Calculated properties

crystal; system; theory; remark; defect charge stable across the Si bandgap [e]
near-interface P_Si in the HfSiO4/Si(001) system; 3.2 Å into the Si from interface 1, the upper (001) face of Si against HfSiO4; TASK; "one site in one model; shallow levels aren't counted"; 1
S-decorated O vacancy near the SiO2/Si(001) interface in model 2; 0.8 Å into the Si from interface 1; HSE; "one site in one model; shallow levels aren't counted"; 0.00